Simulation summary

## LiTl (Pm-3m)
PBEsol with the coupling to phonons, with spin-orbit coupling results
Sommerfeld coefficient with SOC: 2.32 mJ/(mol K²)

## LiPdTl₂ (Fm-3m)
PBEsol with the coupling to phonons, with spin-orbit coupling results
Sommerfeld coefficient with SOC: 4.85 mJ/(mol K²)